DFT results

1. strontium magnesium lead sulfide (Sr2MgPbS4) (#10): PET-OMAD-S (machine-learned potential) volume per atom 24.2 Å^3/atom